Compound; Symmetry; Case; Theory; Remark; Energy of substitution [eV]
Ag5Al7; P2/m; Si substitutional on Al (next to 7 Ag and 5 Al), sublattice concentration 1/14; PBEsol; -; 0.53
palmierite-type Ba3Nb2O8; R-3m; Ca substitutional on Ba (6-fold site), sublattice concentration 1/12; HSE06; -; 0.55
TaNbMoRh; F-43m; Au substitutional on Rh, sublattice concentration 1/8; PBEsol; -; 1.25
WMoS2Te2; Pm; P substitutional on Te (site 2 of 4), sublattice concentration 1/8; PET-OMat-S (machine-learned potential); doubtful: it includes the strain energy of another functional's geometry; 0.36